Relaxed structures from a DFT study of Cl on As's site in GaAs (F-43m)

They can include metastable forms, forms that only their symmetry keeps from distorting, and reference structures, such as a clean host or a free molecule. Many lattices were held, and may come from another functional. Learned potentials proposed many of the starting structures, and made any amorphous part.

A supercell with the defect (31 As, 1 Cl and 32 Ga atoms), relaxed in HSE06:
64
Lattice="0 0 -11.3358 11.3362 0 0 0 -11.3362 0" pbc="T T T"
Ga 2.755 -8.574 -11.326
Ga 8.528 -8.507 -11.32
Ga 5.68 -5.762 -11.315
Ga 8.411 -2.915 -11.256
Ga 3.154 -3.022 -11.146
As 1.276 -10.141 -10.143
As 7.101 -9.911 -9.905
As 4.198 -7.135 -9.924
As 9.95 -7.094 -9.91
As 1.41 -4.23 -9.94
As 9.852 -1.465 -9.914
As 7.016 -4.32 -9.85
As 4.346 -1.397 -9.829
Ga 2.765 -11.308 -8.576
Ga 0.045 -8.595 -8.591
Ga 8.527 -11.325 -8.5
Ga 5.655 -8.502 -8.505
Ga 2.827 -5.675 -8.495
Ga 8.526 -5.689 -8.481
Ga 11.328 -2.811 -8.501
Ga 5.681 -2.856 -8.406
As 4.21 -9.922 -7.129
As 9.95 -9.914 -7.089
As 1.387 -7.08 -7.093
As 7.076 -7.085 -7.085
As 9.951 -4.26 -7.077
As 1.426 -1.412 -7.093
As 7.143 -1.424 -7.086
As 4.198 -4.247 -7.035
Ga 5.692 -11.321 -5.761
Ga 2.832 -8.482 -5.687
Ga 8.524 -8.483 -5.687
Ga 5.655 -5.665 -5.668
Ga 8.53 -2.852 -5.662
Ga 0.007 -0.015 -5.67
Ga 0.044 -5.582 -5.579
Ga 2.754 -2.844 -5.598
As 7.029 -9.861 -4.31
As 9.95 -7.081 -4.258
As 7.101 -4.264 -4.259
As 4.353 -1.447 -4.339
As 9.879 -1.375 -4.26
As 1.431 -9.931 -4.239
As 4.21 -7.042 -4.247
As 1.275 -4.029 -4.033
Ga 3.187 -11.13 -3.04
Ga 8.438 -11.263 -2.908
Ga 5.693 -8.409 -2.85
Ga 2.764 -5.595 -2.863
Ga 0.005 -8.5 -2.818
Ga 8.527 -5.67 -2.846
Ga 5.716 -2.831 -2.821
Ga 11.086 -2.384 -2.371
As 9.877 -9.91 -1.46
As 4.355 -9.832 -1.387
As 1.426 -7.078 -1.421
As 7.141 -7.082 -1.412
As 4.343 -4.339 -1.436
As 9.853 -4.257 -1.369
Cl 2.401 -1.404 -1.429
As 7.126 -1.417 -1.418
Ga 11.086 -0.466 -0.454
Ga 11.329 -5.669 -0.021
Ga 5.718 -0.013 -0.003

A supercell with the defect (31 As, 1 Cl and 32 Ga atoms), relaxed in PBEsol:
64
Lattice="0 0 -11.3358 11.3362 0 0 0 -11.3362 0" pbc="T T T"
Ga 2.747 -8.577 -11.33
Ga 8.529 -8.507 -11.32
Ga 5.673 -5.769 -11.311
Ga 8.403 -2.92 -11.251
Ga 3.151 -3.02 -11.149
As 1.265 -10.148 -10.151
As 7.101 -9.912 -9.907
As 4.19 -7.143 -9.921
As 9.952 -7.094 -9.91
As 1.404 -4.228 -9.942
As 9.85 -1.465 -9.919
As 7.005 -4.326 -9.844
As 4.347 -1.396 -9.828
Ga 2.765 -11.302 -8.582
Ga 0.041 -8.596 -8.59
Ga 8.528 -11.325 -8.501
Ga 5.658 -8.501 -8.504
Ga 2.825 -5.671 -8.5
Ga 8.528 -5.687 -8.483
Ga 11.326 -2.808 -8.501
Ga 5.673 -2.859 -8.4
As 4.211 -9.921 -7.13
As 9.949 -9.915 -7.088
As 1.384 -7.075 -7.096
As 7.081 -7.085 -7.085
As 9.952 -4.26 -7.077
As 1.428 -1.408 -7.096
As 7.144 -1.424 -7.089
As 4.19 -4.249 -7.028
Ga 5.691 -11.322 -5.763
Ga 2.831 -8.48 -5.69
Ga 8.522 -8.487 -5.685
Ga 5.657 -5.666 -5.669
Ga 8.531 -2.851 -5.662
Ga 0.008 -0.016 -5.67
Ga 0.04 -5.582 -5.575
Ga 2.746 -2.841 -5.593
As 7.028 -9.865 -4.308
As 9.949 -7.085 -4.256
As 7.101 -4.264 -4.259
As 4.355 -1.453 -4.34
As 9.889 -1.382 -4.258
As 1.431 -9.928 -4.242
As 4.211 -7.041 -4.249
As 1.262 -4.02 -4.023
Ga 3.194 -11.126 -3.045
Ga 8.449 -11.264 -2.908
Ga 2.764 -5.589 -2.869
Ga 0.008 -8.5 -2.817
Ga 5.692 -8.41 -2.85
Ga 8.528 -5.67 -2.846
Ga 5.719 -2.829 -2.817
Ga 11.11 -2.389 -2.368
As 9.888 -9.913 -1.453
As 4.355 -9.832 -1.383
As 1.428 -7.074 -1.425
As 7.141 -7.08 -1.412
As 4.346 -4.341 -1.438
As 9.849 -4.252 -1.371
Cl 2.388 -1.398 -1.434
As 7.134 -1.417 -1.418
Ga 11.11 -0.463 -0.443
Ga 11.326 -5.668 -0.026
Ga 5.72 -0.017 -0.005

A supercell with the defect (31 As, 1 Cl and 32 Ga atoms), relaxed in RPBE:
64
Lattice="0 0 -11.3358 11.3362 0 0 0 -11.3362 0" pbc="T T T"
Ga 2.742 -8.583 -11.329
Ga 8.532 -8.512 -11.312
Ga 5.675 -5.778 -11.313
Ga 8.403 -2.922 -11.248
Ga 3.159 -3.035 -11.135
As 1.253 -10.159 -10.166
As 7.095 -9.912 -9.904
As 4.183 -7.144 -9.922
As 9.955 -7.095 -9.907
As 1.394 -4.228 -9.943
As 9.854 -1.459 -9.923
As 7.001 -4.328 -9.842
As 4.349 -1.394 -9.822
Ga 2.757 -11.297 -8.589
Ga 0.05 -8.601 -8.596
Ga 8.533 -11.318 -8.504
Ga 5.649 -8.501 -8.503
Ga 2.817 -5.669 -8.502
Ga 8.527 -5.688 -8.482
Ga 11.322 -2.803 -8.501
Ga 5.675 -2.858 -8.391
As 4.201 -9.922 -7.129
As 9.955 -9.911 -7.088
As 1.382 -7.076 -7.094
As 7.073 -7.085 -7.086
As 9.955 -4.263 -7.076
As 1.433 -1.41 -7.098
As 7.156 -1.424 -7.087
As 4.183 -4.249 -7.026
Ga 5.694 -11.322 -5.771
Ga 2.821 -8.484 -5.685
Ga 8.523 -8.483 -5.689
Ga 5.649 -5.668 -5.67
Ga 8.534 -2.859 -5.658
Ga 0.006 -0.023 -5.673
Ga 0.049 -5.576 -5.571
Ga 2.741 -2.843 -5.587
As 7.025 -9.859 -4.312
As 9.954 -7.083 -4.26
As 7.095 -4.267 -4.26
As 4.36 -1.455 -4.345
As 9.893 -1.388 -4.254
As 1.419 -9.933 -4.237
As 4.201 -7.041 -4.247
As 1.25 -4.005 -4.012
Ga 3.201 -11.114 -3.057
Ga 8.451 -11.257 -2.913
Ga 8.533 -5.667 -2.853
Ga 2.756 -5.58 -2.873
Ga 0.005 -8.497 -2.811
Ga 5.694 -8.4 -2.849
Ga 5.72 -2.827 -2.814
Ga 11.125 -2.377 -2.358
As 9.892 -9.915 -1.446
As 4.361 -9.827 -1.38
As 1.432 -7.072 -1.425
As 7.155 -7.082 -1.411
As 4.349 -4.348 -1.441
As 9.854 -4.247 -1.376
Cl 2.402 -1.401 -1.433
As 7.142 -1.415 -1.42
Ga 11.126 -0.475 -0.456
Ga 11.322 -5.67 -0.032
Ga 5.721 -0.022 -0.008
